HSE06 ΔSCF on r²SCAN+rVV10 geometries predicts that an F atom (bonded to Mo; F-Mo 1.82 Å; one of 4 alike) of intact adsorbed MoF6 on F-terminated m-HfO$_{2}$($\bar{1}$11) (18.3 F nm⁻²) (coverage 0.76 per nm²) (remark: not checked against measurements; the surface is metastable, as it has a lower form; a bond of the surface opens; less sure, as electrons probably drifted into a level that the hole pulls down) has a F 1s XPS chemical shift referenced to the F atom bonded to Mo in the free MoF$_{6}$ molecule of 0.00 eV.